Calculations on C<sub>10</sub>H<sub>18</sub>CuN<sub>6</sub>S<sub>2</sub> in P-1 with r2SCAN+rVV10 yield a DOS effective mass m<sub>d</sub>* of the conduction band of 10 mₑ, an effective conduction band density of states (300 K) of 8.1e+20 cm^-3, an energy separation to the next conduction band of the same spin of 0.00 eV, an energy offset to the CBM of the other spin channel of 0.31 eV, a hole mass of 33 mₑ and a m<sub>h</sub>* (DOS) of 11 mₑ.